DFT results

TASK gives Hf_Ta (site 2 of 2) in 6R-tantalum diselenide [R3m, #160] (Hf doping level: 12.5%) (remark: doubtful: the cells may differ in a second way, such as a distortion that only some of them made, so their differences needn't come from the stated change) a DOS within ~0.4 eV of E_F of 0.417 states/eV per atom.
r²SCAN predicts that TaNbMoCr [F-43m, #216] has a DOS within ~0.4 eV of E_F of 0.933 states/eV per atom.
r²SCAN gives Pd8SnSb2 [C2/m] a DOS within ~0.4 eV of E_F of 0.370 states/eV per atom.
MGGAC gives Zn substituting for Fe in Fe2TlSe2 [I4/mmm] (1 in 10) (remark: doubtful: the cells may differ in a second way, such as a distortion that only some of them made, so their differences needn't come from the stated change) a DOS within ~0.4 eV of E_F of 0.240 states/eV per atom and a degree of spin polarisation around E_F of -99.30 %.
PBEsol gives Ta2Mo3CrN6 [C2/m, #12] a DOS within ~0.4 eV of E_F of 0.430 states/eV per atom.
r²SCAN predicts that Hg substituting for Ga (3-fold site) in Ga2AlN2P [P63mc] (6.25% Hg) has a DOS within ~0.4 eV of E_F of 0.053 states/eV per atom.
r²SCAN gives Ru substituting for Co in inverse Heusler Mn2CoGa [F-43m] (1 in 8) a DOS within ~0.4 eV of E_F of 0.427 states/eV per atom, a degree of spin polarisation around E_F of 13.28 %, a total spin magnetic moment of the cell of 63.01 Bohr magnetons and a maximum atom-resolved spin moment of 3.702 Bohr magnetons.
HISS gives MgAgBi [P4/nmm, #129] a DOS within ~0.4 eV of E_F of 0.141 states/eV per atom.
r2SCAN+SOC gives LaIr3Pt2 [P6/mmm, #191] a DOS within ~0.4 eV of E_F of 0.817 states/eV per atom.
r²SCAN gives Si_Ge (site 2 of 3) in LaYRh2Ge4 [C2/m, #12] (1 out of 16) a DOS within ~0.4 eV of E_F of 0.399 states/eV per atom.
AM05 gives ZrIrNi [P2_1/m, #11] a DOS within ~0.4 eV of E_F of 0.786 states/eV per atom.
HSE06 gives a neutral O interstitial in ZrTi4NbN6 [P3m1] (48-atom cell) a DOS within ~0.4 eV of E_F of 0.292 states/eV per atom.